Computed values

compound & symmetry & case & theory & remark & result \\
\hline
Co$_3$Fe$_2$Ge (10$\bar{1}$0) & P$\bar{3}$m1 & slab thickness = 3.4 Å & PET-OMat-S (machine-learned potential) & - & surface energy per unit area 2.1 J/m^2 \\
Al$_2$Ga$_6$NP$_7$ & Pm & neutral gallium vacancy (site 6 of 6), supercell size: 32 atoms, reference: pure elements & rMS-RPBEl & doubtful: it includes the strain energy of another functional's geometry & formation energy 4.5 eV \\
2H-WS2 & P63/mmc & Ru substituting for W, 1 in 8 & r2SCAN0 & - & cell spin magnetic moment 2 μB; maximum atom-resolved spin moment 0.901 μB \\
NaRbSe & P4/nmm & - & PBEsol & - & cell volume per atom 30 Å^3/atom \\
Hf$_2$ZnO$_5$ & Cmcm & - & MACE-MPA-0 (machine-learned potential) & - & Hill-averaged shear modulus G$_H$ 52.04 GPa; Young's modulus (Voigt–Reuss–Hill average) 137.9 GPa; highest Γ-point phonon frequency of the simulation cell 644.1 cm^-1; VRH Poisson's ratio 0.326; longitudinal sound speed in the polycrystalline material 5.152 km/s; aggregate shear-wave velocity V$_S$ 2.620 km/s \\
Sc$_6$Se$_5$S & C2/m & neutral sulfur self-interstitial, 36 atoms/cell & PBEsol & - & electronic DOS in a window of about ±0.4 eV centered on the Fermi energy 0.436 states/eV per atom \\
Mo$_2$Se$_3$Te & Pm & - & r2SCAN+D3(BJ) & - & average layer-to-layer distance 6.623 angstrom \\
Nb$_2$TaSc$_3$C$_6$ & C2/m & neutral carbon vacancy (site 2 of 2), 36 atoms/cell & r2SCAN+SOC & - & electronic DOS in a window of about ±0.4 eV centered on the Fermi energy 0.197 states/eV per atom \\
Cu$_2$Ag$_7$ & P$\bar{1}$ & - & HSE06 & doubtful: it includes the strain energy of another functional's geometry & formation energy per atom 0.1 eV/atom \\
PdGeS$_3$ & Cmc2$_1$ & 2D form, 1L nanosheet & HSE06 & - & IP 6.3 eV \\
Cu$_2$AgMg & I$\bar{4}$m2 & neutral copper vacancy (site 2 of 2), 32 atoms/cell & PBEsol & - & electronic DOS in a window of about ±0.4 eV centered on the Fermi energy 0.296 states/eV per atom \\
Sn$_5$Se$_6$ (0 1 0) & C2/m & slab thickness = 12.3 Å & PBEsol & - & work function Φ 4.6 eV \\
ZnCaSr$_4$ (1 1 0) & P4/mmm & slab thickness = 11.1 Å & WC & doubtful: it includes the strain energy of another functional's geometry & surface energy per unit area 0.5 J/m^2 \\
Cu$_5$Pt$_2$ & C2/c & - & HSE06 & - & calculated bandgap energy 0.0 eV \\
PdRh$_2$Ru & R$\bar{3}$m & - & MACE-MPA-0 (machine-learned potential) & - & cell volume per atom 14 Å^3/atom \\
GaZn$_2$Sc$_3$ (11$\bar{2}$0) & P$\bar{3}$m1 & slab thickness = 7.0 Å & r2SCAN & - & electronic DOS in a window of about ±0.2 eV centered on the Fermi energy 0.792 states/eV per atom \\